{"compound": "Pb5Mg2S5Se2", "space_group": "R3m", "method": "MACE-MPA-0 (machine-learned potential)", "formation energy per atom [eV/atom]": -0.73}
{"compound": "Hf-Ag-Zn compound HfAgZn", "space_group": "P-6m2", "method": "PET-OMat-S (machine-learned potential)", "formation energy per atom [eV/atom]": -0.11}
{"compound": "Ti-Pd compound Ti3Pd", "space_group": "Pm-3n", "method": "GGA-PBEsol", "formation energy per atom [eV/atom]": -0.38}
{"compound": "InAl4P5", "space_group": "I-4", "method": "SCAN+rVV10", "remark": "doubtful: it includes the strain energy of another functional's geometry", "formation energy per atom [eV/atom]": -0.65}
{"compound": "Pd-In compound PdIn2", "space_group": "I4/mcm", "method": "mBEEF", "remark": "doubtful: it includes the strain energy of another functional's geometry", "formation energy per atom [eV/atom]": -0.45}
{"compound": "CdSnBr6", "space_group": "R-3", "method": "HSE", "formation energy per atom [eV/atom]": -0.80}
{"compound": "Sc3SiTe2", "space_group": "Immm", "method": "GGA-PBEsol", "formation energy per atom [eV/atom]": -1.08}
{"compound": "K3BrI2", "space_group": "P-3m1", "method": "r²SCAN", "formation energy per atom [eV/atom]": -1.90}